Bi2Mg2Sr (space group P-3m1, No. 164), p-type transport | HSE06 + spin-orbit coupling | (S²σ/τ)_max at T = 300 K: 3.8 ×10¹⁰ W/(m K² s) | (S²σ/τ)_max at T = 600 K: 10 ×10¹⁰ W/(m K² s) | (S²σ/τ)_max at T = 900 K: 19 ×10¹⁰ W/(m K² s)
Cu2MgSnS4 (copper magnesium tin sulfide) (space group I-42m, No. 121), n-type carriers | r2SCAN + spin-orbit coupling (remark: The undoped crystal's own electrons and holes change the coefficient by 10 μV/K or more up to 10¹⁸ per cm³ at 900 K, and the second set's often at heavier doping and lower temperature too. Those values hang on the gap, and on giving electrons and holes the same relaxation time. r2SCAN usually makes a gap too narrow. HSE06 gives these bands a gap of 1.47 eV) | (S²σ/τ)_max at T = 300 K: 2.2 ×10¹⁰ W/(m K² s) | (S²σ/τ)_max at T = 600 K: 8.5 ×10¹⁰ W/(m K² s) | (S²σ/τ)_max at T = 900 K: 17 ×10¹⁰ W/(m K² s)
Cu2Bi2O2TeS (space group P4mm, No. 99), n-type carriers | r2SCAN + spin-orbit coupling (remark: The undoped crystal's own electrons and holes change the coefficient by 10 μV/K or more up to 10¹⁹ per cm³ at 300 K, up to 10²⁰ at 600 K and up to 10²⁰ at 900 K, and the second set's often at heavier doping and lower temperature too. Those values, of which some even have their sign reversed, hang on the gap, and on giving electrons and holes the same relaxation time. r2SCAN usually makes a gap too narrow. HSE06 gives these bands a gap of 0.27 eV) | peak thermoelectric power factor per relaxation time at 300 K for a thermopower magnitude of 100 μV/K or more: 4.4 ×10¹⁰ W/(m K² s) | peak thermoelectric power factor per relaxation time at 900 K for a thermopower magnitude of 100 μV/K or more: 38 ×10¹⁰ W/(m K² s)
AlCu2BS4 (space group I-4, No. 82), n-type carriers | r2SCAN + spin-orbit coupling | (S²σ/τ)_max at T = 300 K: 9.9 ×10¹⁰ W/(m K² s) | (S²σ/τ)_max at T = 600 K: 29 ×10¹⁰ W/(m K² s) | (S²σ/τ)_max at T = 900 K: 52 ×10¹⁰ W/(m K² s)
ZrInCuSe2S (space group Cmcm, No. 63), n-type carriers | HSE06 + spin-orbit coupling | (S²σ/τ)_max at T = 300 K: 21 ×10¹⁰ W/(m K² s) | (S²σ/τ)_max at T = 600 K: 39 ×10¹⁰ W/(m K² s) | (S²σ/τ)_max at T = 900 K: 51 ×10¹⁰ W/(m K² s)
YBaSe2F (space group P4/mmm, No. 123), n-type carriers | r2SCAN + spin-orbit coupling | peak thermoelectric power factor per relaxation time at 600 K for a thermopower magnitude of 100 μV/K or more: 10 ×10¹⁰ W/(m K² s) | peak thermoelectric power factor per relaxation time at 900 K for a thermopower magnitude of 100 μV/K or more: 22 ×10¹⁰ W/(m K² s)
Sr(N3)2 (space group Fddd), holes | r2SCAN + spin-orbit coupling (remark: The holes are so heavy that they may hop rather than move in bands, which the calculation assumes) | (S²σ/τ)_max at T = 300 K: 18 ×10¹⁰ W/(m K² s) | (S²σ/τ)_max at T = 600 K: 24 ×10¹⁰ W/(m K² s) | (S²σ/τ)_max at T = 900 K: 28 ×10¹⁰ W/(m K² s)
Bi2Se3 (bismuth selenide) (space group C2/m, No. 12), p-type transport | HSE06 + spin-orbit coupling | (S²σ/τ)_max at T = 300 K: 9.1 ×10¹⁰ W/(m K² s) | (S²σ/τ)_max at T = 600 K: 25 ×10¹⁰ W/(m K² s) | (S²σ/τ)_max at T = 900 K: 39 ×10¹⁰ W/(m K² s)
CdHgOSe (space group Pca21, No. 29), n-type carriers | HSE06 + spin-orbit coupling | peak thermoelectric power factor per relaxation time at 600 K for a thermopower magnitude of 100 μV/K or more: 2.1 ×10¹⁰ W/(m K² s) | peak thermoelectric power factor per relaxation time at 900 K for a thermopower magnitude of 100 μV/K or more: 4.3 ×10¹⁰ W/(m K² s)
antiperovskite BiCa3N, p-type transport | HSE06 + spin-orbit coupling | (S²σ/τ)_max at T = 300 K: 3.0 ×10¹⁰ W/(m K² s) | (S²σ/τ)_max at T = 600 K: 8.1 ×10¹⁰ W/(m K² s) | (S²σ/τ)_max at T = 900 K: 14 ×10¹⁰ W/(m K² s)
sylvanite (AuAgTe4), p-type transport | HSE06 + spin-orbit coupling | peak thermoelectric power factor per relaxation time at 300 K for a thermopower magnitude of 100 μV/K or more: 6.3 ×10¹⁰ W/(m K² s)
half-Heusler PtScSb (space group F-43m, No. 216), n-type carriers | r2SCAN + spin-orbit coupling (remark: The undoped crystal's own electrons and holes change the coefficient by 10 μV/K or more up to 10¹⁸ per cm³ at 600 K and up to 10¹⁹ at 900 K, and the second set's often at heavier doping and lower temperature too. Those values, of which some even have their sign reversed, hang on the gap, and on giving electrons and holes the same relaxation time. HSE06 gives these bands a gap of 0.79 eV) | (S²σ/τ)_max at T = 300 K: 19 ×10¹⁰ W/(m K² s) | (S²σ/τ)_max at T = 600 K: 53 ×10¹⁰ W/(m K² s) | (S²σ/τ)_max at T = 900 K: 88 ×10¹⁰ W/(m K² s)